r2SCAN+U predicts that Lu2MnTiO6 in No. 14 has an effective mass of holes in the a direction of 3.3 m_e and an effective mass of holes in the b direction of 45 m_e.
r2SCAN+rVV10 gives BaAg2HfSe4 in No. 23 a hole mass parallel to the c-axis of 0.28 m_e, an effective mass of holes in the b direction of 0.39 m_e and an effective mass of holes in the a direction of 0.44 m_e.
r²SCAN predicts that ordered K1.5Na1.5NO4 in No. 60 has an effective mass of holes in the a direction of 11 m_e, an effective mass of holes in the b direction of 12 m_e and a hole mass parallel to the c-axis of 14 m_e.
r²SCAN gives Cs2RbKV2O7 in No. 12 a hole effective mass m_h* at 18° from [100] of 6.9 m_e, an effective mass of holes in the b direction of 21 m_e and a hole effective mass at 18° from the c* axis of 39 m_e.
r²SCAN predicts that KIrTeO6 in No. 74 has an effective mass of holes in the a direction of 2.4 m_e, a hole mass parallel to the c-axis of 2.8 m_e and an effective mass of holes in the b direction of 4.6 m_e.
r2SCAN+rVV10 gives CsNdCdTe3 in No. 63 an effective mass of holes in the a direction of 0.21 m_e, a hole mass parallel to the c-axis of 1.6 m_e and an effective mass of holes in the b direction of 1.9 m_e.
r2SCAN+rVV10 predicts that C2H4ONF in No. 2 has a hole effective mass at 17° from [011] of 1.8 m_e, a hole effective mass at 5° from [11−1] of 6.9 m_e and a hole effective mass at 28° from [1−10] of 26 m_e.
r2SCAN+rVV10 gives C8H10CdK2N2 in C2/c a hole mass parallel to the c-axis of 1.4 m_e and a m_h* normal to the bc plane of 47 m_e.
r2SCAN+rVV10 gives CsNpTe2Cl in P21/m a hole mass parallel to the c-axis of 1.3 m_e and an effective mass of holes in the b direction of 5.3 m_e.
r2SCAN+rVV10 gives C12H22CdCl2N4S2 in P-1 a hole effective mass m_h* at 2° from [100] of 4.6 m_e and a hole effective mass at 11° from [01−1] of 36 m_e.
r2SCAN+rVV10 predicts that LiTl2NbS4 in No. 70 has a hole mass parallel to the c-axis of 0.65 m_e, an effective mass of holes in the b direction of 0.82 m_e and an effective mass of holes in the a direction of 1.2 m_e.
r²SCAN predicts that ordered Zn2Zr0.5Ti0.5O4 in No. 12 has an effective mass of holes in the b direction of 0.83 m_e, a m_h at 20° to the (100) plane normal of 1.8 m_e and a hole mass 20° off the c-axis of 5.4 m_e.
r2SCAN+U predicts that KNaVO3 in No. 15 has a hole effective mass at 7° from [10−1] of 3.3 m_e and a hole effective mass at 4° from [101] of 6.5 m_e.
r²SCAN gives Li2AgPbF8 in No. 65 an effective mass of holes in the a direction of 2.3 m_e.
r2SCAN+U gives Ra4Mn3AmO12 in No. 166 an effective mass of holes in the a–b plane of 16 m_e.
r2SCAN+U gives K2Mn(OH)6 in No. 148 an effective mass of holes in the a–b plane of 27 m_e and a hole mass parallel to the c-axis of 22 m_e.
r2SCAN+rVV10 predicts that C12H21NO4 in No. 1 has a m_h at 17° to the (100) plane normal of 13 m_e and a hole mass 15° off the c-axis of 28 m_e.
r²SCAN gives Cu2Zn3(SO4)2(OH)6·4H2O in No. 2 a hole effective mass at 3° from [1−10] of 2.6 m_e and a hole effective mass at 13° from [110] of 7.4 m_e.
r2SCAN+rVV10 gives La4MnSe7 in No. 8 a hole effective mass at 16° from [101] of 2.1 m_e, an effective mass of holes in the b direction of 3.9 m_e and a hole effective mass at 10° from [10−1] of 6.0 m_e.
r2SCAN+rVV10 predicts that CsK3ZnBi2 in No. 194 has an effective mass of holes in the a–b plane of 18 m_e and a hole mass parallel to the c-axis of 0.56 m_e.
r2SCAN+rVV10 gives C12H7NO3 in No. 2 a m_h* (16° from b*) of 4.2 m_e, a hole effective mass m_h* at 18° from [100] of 12 m_e and a hole mass 12° off the c-axis of 23 m_e.
r²SCAN gives Dy3CuGeSe7 in No. 173 an effective mass of holes in the a–b plane of 0.67 m_e and a hole mass parallel to the c-axis of 3.2 m_e.
r²SCAN gives PdAlCrO6 in P42nm an effective mass of holes in the a–b plane of 0.69 m_e and a hole mass parallel to the c-axis of 27 m_e.
r2SCAN+U gives NiFe(PO4)2 in No. 11 an effective mass of holes in the b direction of 2.2 m_e, a hole mass 4° off the c-axis of 2.2 m_e and a m_h at 4° to the (100) plane normal of 11 m_e.